Calculated properties

monoclinic ordered ZrS0.5Se1.5 [Pm, monoclinic] was studied in rVV10 (remark: without LO-TO splitting), where its highest zone-center phonon equals 289 cm⁻¹.
Within HSE06, trigonal Mg4SnSiO8 [P3m1, trigonal] is found to have a calculated smallest direct gap of 4.803 eV.
monoclinic HgSb2Se2Cl2 [C2/m, monoclinic] ((001) plane strained biaxially by +2.4%) was studied in r²SCAN (remark: doubtful), where its mean electronic relative permittivity equals 7.758 and its long-wavelength refractive index (mean over directions) equals 2.785.
Within r²SCAN, orthorhombic Zr2TiPt3GeSi2 [Imm2, orthorhombic] (+2.25% [010]/[001] shear strain) (remark: without LO-TO splitting) is found to have a highest zone-center phonon of 341 cm⁻¹.